DFT results

At the DFT (r2SCAN) level, interstitial B in VNi5Zn2 (space group I4/mmm) shows a total magnetic moment of the cell with one extra B atom relative to the pristine cell of 1.11 μ_B.